F-43m ScPtSb(110) on F-43m ZnSe(110) by r2SCAN+rVV10 => ideal work of separation (W_sep) 0.93 J/m^2, smallest cross-interface atomic separation 2.43 Å, interface dipole Δ -0.40 eV